Computed values

Task: estimate the r²SCAN result for pyrochlore samarium dititanate.
Answer: density ρ 6.31 g/cm³ and energy above the convex hull of competing phases 27 meV atom⁻¹

Q: What does r²SCAN+rVV10 give for indium aluminum sulfide (InAlS3) (space group P31c)?
A: The density ρ is 3.49 g/cm³, the energy above the convex hull of competing phases is 41 meV atom⁻¹ and the atomization energy per atom is 4.10 eV atom⁻¹.

Q: What does r²SCAN+rVV10 give for InGa2O4F (space group R-3m)?
A: The heat of formation is -2.2 eV atom⁻¹.

Task: estimate the r²SCAN result for zinc tantalum oxide (Zn3Ta4O13) (space group P-1).
Answer: average volume per atom 12 Å³ per atom

Task: estimate the HSE result for CsLaMgTe2S (space group Cmc2_1).
Answer: magnetization M 0.0 μ_B/atom

Task: estimate the r²SCAN result for GaSi2P3 (space group P4/m).
Answer: average volume per atom 21 Å³ per atom

Task: estimate the r²SCAN result for the (100) surface plane of ordered W0.5Mo0.5O3 (space group P-43m) (remark: may be polar).
Answer: E_surf 1.6 J/m²

Q: What does r²SCAN+rVV10 give for Ta8Mo4AsSe23 (space group Cm) (remark: the magnetic order is undecided)?
A: The largest atom-resolved magnetic moment is 0.09 μB and the Fermi-level spin polarization magnitude is 46 %.

Task: estimate the r²SCAN result for Ge2Ta4N3 (space group P-6m2).
Answer: B0 226 GPa

Q: What does r²SCAN give for Sc2IrO6 (space group P42/mnm)?
A: The magnetization M is 0.0 μ_B/atom.

Q: What does G0W0 with spin-orbit coupling give for ordered Mg0.5Hg0.5As2 (space group F222)?
A: The computed energy gap is 0.9 eV.

Q: What does r²SCAN give for the (0001) surface of Y2Hf2N3F2 (space group R-3m)?
A: The work function Φ is 3.1 eV.

Task: estimate the r²SCAN result for the Mo-Co-Zn compound MoCo2Zn (space group Fm-3m).
Answer: heat of formation 0.0 eV atom⁻¹

Task: estimate the r²SCAN+U result for SmAg7Mn7InF48 (space group P1).
Answer: average volume per atom 13 Å³ per atom

Q: What does RPBE give for the (001) surface plane of niobium nitride (Nb16N17) (space group I-4m2) (slab: large)?
A: The E_ads of CO (RPBE) is -0.01 eV.

Q: What does a search for surface states (r²SCAN) give for magnesium beryllium telluride (MgBeTe2) (space group Pna2_1) (remark: may differ on a face or cut of like energy)?
A: The surface band gap (semilocal DFT) is 2.93 eV.